Simulation summary

PBEsol on HSE06 geometries predicts that the C_O defect in MgO (charge 0, spin 1, about D3d symmetry, nucleus: Mg with 5 O at 2.04 to 2.14 Å and 1 C at 2.18 Å, 2.18 Å from the atom with the most spin, mean of 6 alike) has a ²⁵Mg quadrupolar coupling constant C_Q of -4.88 MHz and a ∫(ρ↑ − ρ↓) dV over the atom's Voronoi cell of 0.042 electrons.